Computed values

Crystal & Space group & Case & Method & Remark & ΔE_sub [eV] \\
\hline
Zr2PdS4 & I41/amd & Se substituting for S, 1 in 16 & DFT (r2SCAN) & - & 0.48 \\
ordered Ga₀.₇₅Al₀.₂₅P₀.₈₇₅Sb₀.₁₂₅ & P1 & zinc incorporated on the aluminum sublattice (Zn_Al) (next to 2 P and 2 Sb), 1 in every 4 substituted & BLYP & doubtful: it includes the strain energy of another functional's geometry & 0.97 \\
Zr₂Pd₉Zn & P4/mmm & tantalum incorporated on the zirconium sublattice (Ta_Zr), 1 in every 4 substituted & mBEEF & doubtful: it includes the strain energy of another functional's geometry & 1.30 \\
Si₈CGe₇ & Pm & gallium incorporated on the silicon sublattice (Ga_Si) (site 3 of 8), 1 in every 16 substituted & DFT (r2SCAN) & - & 0.48 \\
CoCu₃Al₄ & P4/mmm & mercury incorporated on the aluminum sublattice (Hg_Al) (next to 6 Al and 8 Cu), 1 in every 16 substituted & DFT-PBEsol & - & 0.57 \\
ordered Mg₀.₅Cd₀.₂₅Hg₀.₂₅Te & I4̄ & arsenic incorporated on the tellurium sublattice (As_Te), 1 in every 16 substituted & r2SCAN+D3(BJ) & doubtful: it includes the strain energy of another functional's geometry & 1.76 \\
AuZnGe & F4̄3m & magnesium incorporated on the zinc sublattice (Mg_Zn), 1 in every 8 substituted & DFT-PBEsol & - & -0.77 \\
ordered In₀.₅Al₀.₅Sb & R3m & germanium incorporated on the indium sublattice (Ge_In), biaxial ε∥ = -1% in (0001) ({111} in cubic indices), 1/7 substitution & r2SCAN+rVV10 & doubtful: it includes the strain energy of another functional's geometry & 1.03 \\
Pd₃NiGa₄ & R3 & manganese incorporated on the nickel sublattice (Mn_Ni), 1 in every 4 substituted & DFT (r2SCAN) & - & 0.11 \\
CuZnP2O7 & C2 & N substituting for O (site 1 of 4), 1 in 28 & DFT (r2SCAN) & - & 4.44 \\
A15 V3Pt & Pm-3n & W substituting for Pt, 1 in 8 & rev-vdW-DF2 & doubtful: it includes the strain energy of another functional's geometry & 1.28 \\
BaSb₂B₂O₇ & R32 & arsenic incorporated on the antimony sublattice (As_Sb), 1 in every 8 substituted & r2SCAN+D3(BJ) & - & -0.05 \\
Au₆AgSn₅ & Pm & magnesium incorporated on the silver sublattice (Mg_Ag), 1 in every 4 substituted & DFT-PBEsol & - & -1.24 \\
vanadium(IV) sulfide (VS₂) & P6₃mc & bismuth incorporated on the vanadium sublattice (Bi_V), 1 in every 8 substituted & SCAN & doubtful: it includes the strain energy of another functional's geometry & 3.94 \\
monoclinic indium digermanate & - & tantalum incorporated on the germanium sublattice (Ta_Ge), 1 in every 8 substituted & r2SCAN+rVV10 & - & -2.76 \\
Cu₂Al₃ & P3̄m1 & silver incorporated on the aluminum sublattice (Ag_Al) (11-fold site), 1 in every 18 substituted & PET-OMAD-S (machine-learned potential) & - & -0.32 \\